{"compound": "Li2TiWO6", "space_group": "No. 146", "system": "-0.75% uniaxial strain along [0001]", "method": "PET-OMAD-S (machine-learned potential)", "total energy per atom referenced to zero strain [meV/atom]": 0.346, "axial stress under uniaxial loading (tensile positive) [GPa]": -1.505}